{"formula": "V4ZnSnC2", "sg": "P-6m2", "xc": "r2SCAN", "net magnetization [μB/atom]": 0.0}
{"formula": "Sc2Se3", "sg": "R-3m, rhombohedral", "xc": "r²SCAN+rVV10", "energy above hull (E_hull) [meV atom⁻¹]": 84, "cohesive energy of the solid [eV atom⁻¹]": 5.20, "theoretical density [g/cm^3]": 4.25, "experiment": "Sc2Se3 (Fddd): cohesive energy = 4.91 eV per atom (heats of formation); Sc2Se3 (Sc2S3 type, orthorhombic, Fddd): density = 4.55 g/cm³ (298 K)"}
{"formula": "Sn4Ir2Ba3", "sg": "C2/m, monoclinic", "xc": "r2SCAN", "elastic modulus c44 [GPa]": 19.9, "elastic modulus c55 [GPa]": 12.9, "elastic modulus c66 [GPa]": 22.4, "elastic modulus c15 [GPa]": 7.0, "elastic modulus c25 [GPa]": 2.7, "elastic modulus c35 [GPa]": 0.7}
{"formula": "Ca3RhO6", "sg": "R-3", "xc": "r2SCAN", "E_f [eV atom⁻¹]": -2.2}